An O atom (bonded to 2 In, 1 Ga and 1 Zn; to 1 In, 1 Ga and 1 Zn without the defect; 3.55 Å from the defect) at an O vacancy (charge +2; the missing O was bonded to 1 Ga and 2 Zn; nearest metals Zn at 2.0 Å, Zn at 2.0 Å, Ga at 2.6 Å, Ga at 2.9 Å and In at 3.7 Å) in amorphous InGaZnO4 was studied in r2SCAN (remark: such values missed their lab check; a learned potential made the glass; includes a lasting rearrangement of the glass), where its ¹⁷O quadrupolar coupling constant C_Q equals -2.00 MHz and its η (EFG) equals 0.67.